As_Ga close to the Al2O3–In0.5Ga0.5As(001) interface, In0.5Ga0.5As As-terminated, 5.4 Å into the In0.5Ga0.5As from interface 2, the lower As-terminated (001) face of In0.5Ga0.5As against Al2O3, at a site bonded to 4 As by TASK (remark: one site in one model; one charge is only metastable; the same calculation in HSE06 missed its lab check) → (+2/+1) charge transition level above the VBM of In0.5Ga0.5As -0.10 eV, (0/-1) charge transition level above the VBM of In0.5Ga0.5As 0.98 eV